Calculated properties

[r2SCAN] niccolite (NiAs), (101̄0) facet, film thickness 15.6 Å: surface energy σ = 0.91 J m-2
[PBEsol] Ba2HfZrO6 (space group Fm-3m), V substituting for Zr, 25% V: total magnetic moment per cell = 1 μ_B, maximum spin magnetic moment on a single atom = 1.040 μ_B
[PBEsol] MgZn₃S₄ (space group P3m1), neutral vacant sulfur site (Va_S) (site 3 of 4), +1% biaxial (0001) strain, 32-atom supercell, elemental reference states: E_f = 3.89 eV
[LDA] (001) AuCuSn₂ surface (space group Pnnm), film thickness 8.6 Å: mean density of states in a window of roughly ±0.2 eV centred on EF = 0.356 states/eV per atom
[PBE] (111) HfRh₃ surface (space group Pm3̄m), film thickness 6.8 Å: mean density of states in a window of roughly ±0.2 eV centred on EF = 1.165 states/eV per atom
[PBEsol] CaMgC₄ (space group Cm), neutral interstitial magnesium (Mgᵢ), 24-atom cell, chemical potentials of the pure elements (remark: doubtful: it includes the strain energy of another functional's geometry): E_f = 1.08 eV
[optB88-vdW] MoWTe2Se2 (space group P3m1): calculated widest DOS gap near the Fermi level EF = 0.756 eV, calculated electronic gap between occupied and empty levels = 0.756 eV
[PBEsol] (010) Ni₃AgZn₄ surface (space group Cmmm), film thickness 12.0 Å: mean density of states in a window of roughly ±0.2 eV centred on EF = 0.426 states/eV per atom
[PBEsol] (112̄0) KMo₂AgC₂ surface (space group P6̄m2), film thickness 4.7 Å: calculated Eg = 0.00 eV
[PBE] (112̄0) CoAuIn₂Al₂ surface (space group R3̄m), film thickness 8.4 Å: work function φ = 4.24 eV
[PBEsol] hexagonal WSi2 (space group P6222), neutral W vacancy, 27-atom cell, W-rich: E_f = 2.19 eV
[PET-OMat-S (machine-learned potential)] (112̄0) RuNiAl₆ surface (space group P6̄m2), film thickness 8.4 Å: surface energy σ = 1.22 J m-2